We ran r2SCAN ΔSCF on a Ga atom (neighbours O at 1.83, 1.86, 1.89 and 1.91 Å; nearest metal Ga at 2.84 Å) in amorphous InGaZnO4 generated with a cooling rate of 270 K/ps (defect-free, quenched sample 7) (remark: not checked against measurements; a learned potential made the glass) and found that its ΔBE(Ga 2p) relative to the Ga mean in the defect-free film is 0.59 eV.
We ran r2SCAN+rVV10//rev-vdW-DF2 on the reaction RuCp2* → Ru(Cp)* + (Cp)* on Ru(0001) precovered with 7.5 NH per nm² (1.59 nm² cell) (remark: the same calculation in rev-vdW-DF2 missed its lab check on clean surfaces' barriers; the barrier may be too high, as the path starts above the reactants' lowest state; DFT didn't follow the whole path; it binds differently on the clean surface; the clean surface's value is doubtful) and found that its ETS(covered) − ETS(clean), both relative to the gas phase is 1.00 eV.
When the etch step (*NH)(*O)2SiF + CH3F(g) → (*NH)(*O)SiF2 + *OCH3 (CH3F breaking the Si-O back bond; NH in place of one of the site's O neighbours) on α-cristobalite SiO2(101) at a single-silanol coverage of 4.9 groups/nm² (1.63 nm² cell) is calculated with r2SCAN+rVV10 (remark: charges from the smooth valence density), the net Bader charge on the O atom involved in the reaction at the transition state is -1.52 e, the net Bader charge on the Si atom involved in the reaction at the transition state is 3.24 e, the net Bader charge on the C atom involved in the reaction at the transition state is -0.03 e and the net Bader charge on the F atom involved in the reaction at the transition state is -0.80 e.
When the reaction Hf(NMe2)4 → HfC8H24N4(H)* (in which the surface's O-H bond parts, with what it took from the surface in brackets; Hf(NMe2)4 = tetrakis(dimethylamido)hafnium) at a full inhibitor layer of hexanethiol (bound by HexSH + OH* → C6H13S* + H2O; 4.2 per nm²) on OH-terminated amorphous HfO2 (6.7 OH nm⁻²) (1.19 nm² cell, gas at 10 Pa) is calculated with transition-state theory on HSE06-D3(BJ)//r2SCAN+rVV10 (remark: not checked against measurements; one patch of a glass that a learned potential made; other bonds change too; the product can fall back, so it assumes a further step that takes 1 s; with estimated vibrations), the log10 of the site-normalised net rate (s⁻¹) at 150 °C, parallel reactions not considered is -21.9, the log10 of the site-normalised net rate (s⁻¹) at 250 °C, parallel reactions not considered is -20.0 and the log10 of the site-normalised net rate (s⁻¹) at 350 °C, parallel reactions not considered is -20.1.
We ran r2SCAN+rVV10 on the band of the symmetric N-H stretch of weakly hydrogen-bonded NH2 bonded to Si (2 modes per cell) at the reacting site after the step Mo(CO)6 → Mo(CO)5* + CO on (0001) surface of β-Si3N4 bearing 6.0 NH2 and 6.0 NH per square nanometer (1.5 nm² cell) (remark: such values missed their lab check in r2SCAN+rVV10; the product may have lower forms) and found that its harmonic vibrational frequency of the band's lowest mode is 3504 1/cm and its harmonic wavenumber of the highest mode in the band is 3534 1/cm.
We ran r2SCAN+rVV10 on the band of the bend of NH bonded to Mo and Si (the lower in wavenumber of 2 such; one mode per cell) at the reacting site after the step N-H* + MoO2Cl2 → N-MoO2Cl* + HCl on dimerized Si(100)-(2×1) slab with one Si–NH2 and one Si–H bond per dimer (all Si–NH2 on the same side of the row) (1.2 nm² cell) (remark: not checked against measurements; this method's intensities are noisy on Si and Ge, and weak ones by twofold or more; the product may have lower forms) and found that its IIR per cell (E ⊥ surface) is 2.2 km/mol.
We ran optB88-vdW//rev-vdW-DF2 on the reaction of adsorbed MoO2Cl2 with adsorbed BH2 to form adsorbed MoO2Cl and BH2Cl on Mo(321) (remark: this method puts whole depositions too far uphill) and found that its ΔrE for separately adsorbed species is 0.84 eV.